DFT results

interstitial O near the interfaces of Hf0.5Zr0.5O2 over SiO2 on Si(001), 0.7 Å into the amorphous SiO2 from interface 2, the first interface of SiO2 with Hf0.5Zr0.5O2, bonded to 1 Hf + 2 Zr at charge 0, bonded to 1 Hf + 2 Si at charge -2 | HISS (remark: one site in one model; shallow levels aren't counted; its depth differs with its charge) | stable charge across the gap of Si -2 e
interstitial O near the SiO2/Si(111) interface, 9.0 Å into the Si from interface 2, bonded to 2 Si at charge 0 | r²SCAN (remark: one site in one model; shallow levels aren't counted) | stable charge across the gap of Si 0.00 e
regular Hf atom (as a self-trapping site) near the interface of HfO2/SiO2 on Si(001), 2.8 Å from the second SiO2/HfO2 interface, numbered 3, into amorphous HfO2, 5 O bonded | HISS (remark: one site in one model; shallow levels aren't counted) | stable charge across the gap of Si 0.00 e
N replacing Si near the interface of HfO2 on Si(001), distance from interface 1 1.8 Å, within Si, upper (001) face adjoining HfO2 | TASK (remark: one site in one model; shallow levels aren't counted; includes a wider rearrangement of the stack) | stable charge across the gap of Si -1 e